Calculated properties

Calculations on the (10-10) surface of ZrNiGe in P63mc (10.6 Å film) with DFT (LDA) yield a calculated E_gap of 0.00 eV.

With hybrid DFT (HSE06), we obtain for the (110) surface of Y3Cu in #123 (d_slab = 7.3 Å) a calculated E_gap of 0.00 eV.

With DFT (r2SCAN), we obtain for the (100) surface of RhSbO4 in #109 (d_slab = 9.8 Å) a calculated E_gap of 0.00 eV.

With GW (G₀W₀@r2SCAN), we obtain for Sc2TaNbO8 in #82 a calculated E_gap of 5.09 eV.

Calculations on Mo2SeTe3 in #12 with hybrid DFT (HSE06) yield a calculated E_gap of 1.10 eV.

Calculations on the (100) surface of Ir2PdSi2 in P4/mbm (7.0 Å film) with DFT (LDA) yield a calculated E_gap of 0.00 eV.

Calculations on Ba5Se4Te in #87 with hybrid DFT (HSE06) yield a calculated E_gap of 2.68 eV.

Calculations on Bi3SbSe2Te4 in #6 with r2SCAN+D3(BJ) yield a calculated E_gap of 0.44 eV.

With DFT (r2SCAN), we obtain for the (100) surface of YAuCuSi2 in #119 (d_slab = 12.1 Å) a calculated E_gap of 0.00 eV.

Calculations on the (010) surface of NiBi3 in #62 (d_slab = 10.2 Å) with DFT-PBEsol yield a calculated E_gap of 0.00 eV. Measurements on bulk NiBi3 (orthorhombic, Pnma) find a band gap of 0 eV (a metal, no gap).

Calculations on the (010) surface of Ga3PAs2 in #9 (d_slab = 17.8 Å) with hybrid DFT (HSE06) yield a calculated E_gap of 1.57 eV.

Calculations on the (11-20) surface of CuGeAsS in R3m (7.6 Å film) with r2SCAN+SOC yield a calculated E_gap of 0.47 eV.

Calculations on Zr3Nb3Au2 in #155 with hybrid DFT (HSE06) yield a calculated E_gap of 0.00 eV.

Calculations on the (10-10) surface of MgSc2B6 in #191 (d_slab = 9.3 Å) with mBEEF yield a calculated E_gap of 0.00 eV.

Calculations on ZrTe3 in P21/m with r2SCAN+SOC yield a calculated E_gap of 0.00 eV. Measurements on ZrTe3 (P21/m) find a band gap of 0 eV (monoclinic, a metal, no gap).

Calculations on In2AlSb3 in #59 with DFT-PBEsol yield a calculated E_gap of 0.00 eV.

Calculations on the (110) surface of copper germanium selenide in #36 (d_slab = 11.7 Å) with DFT-PBEsol yield a calculated E_gap of 0.23 eV. As measured, bulk Cu2GeSe3 (diamond type) has a band gap of 0.8 eV.

With DFT-PBEsol, we obtain for the (001) surface of CsZnBr3 in C2/m (11.6 Å film) a calculated E_gap of 3.89 eV.

With HSE03, we obtain for CaLaGeSn in #5 a calculated E_gap of 0.00 eV.

Calculations on the (110) surface of Rh2ZnB in Cmcm (13.9 Å film) with hybrid DFT (HSE06) yield a calculated E_gap of 0.00 eV.

With hybrid DFT (HSE06), we obtain for the (010) surface of CdZn3S3Se in #8 (d_slab = 3.9 Å) a calculated E_gap of 3.82 eV.

With OFR2, we obtain for ZrTiSi in I4/mmm a calculated E_gap of 0.00 eV.

Calculations on a (110) thin film of TiNbO4 (~7 Å thick ({100} of the parent tetragonal lattice)) with hybrid DFT (HSE06) yield a calculated E_gap of 0.00 eV.

Calculations on the (10-11) surface of MoPd4 in #166 (d_slab = 7.1 Å) with DFT-PBEsol yield a calculated E_gap of 0.00 eV.

With rev-vdW-DF2, we obtain for the (11-20) surface of Cs5CuBi2 in R-3m (16.1 Å film) a calculated E_gap of 0.00 eV.

With hybrid DFT (HSE06), we obtain for Cr3Si-type V3As a calculated E_gap of 0.00 eV. In the lab, V3As (Pm-3n) shows a band gap of 0 eV (A15, a metal, no gap).

With hybrid DFT (HSE06), we obtain for the (010) surface of LiCdInSe3 in #8 (d_slab = 4.2 Å) a calculated E_gap of 3.13 eV.

Calculations on the (010) surface of InAl3P4 in #8 (d_slab = 3.9 Å) with HISS yield a calculated E_gap of 3.22 eV.

Calculations on the (001) surface of K2UO4 in I4/mmm (13.2 Å film) with hybrid DFT (HSE06) yield a calculated E_gap of 4.00 eV.

With hybrid DFT (HSE06), we obtain for Ag2GeS2Se in #36 a calculated E_gap of 1.51 eV.

Calculations on the (110) surface of Sc2NiIn in #123 (d_slab = 4.5 Å) with DFT (r2SCAN) yield a calculated E_gap of 0.00 eV.

With hybrid DFT (HSE06), we obtain for the (001) surface of CaAgGa4 in #12 (d_slab = 15.5 Å) a calculated E_gap of 0.00 eV.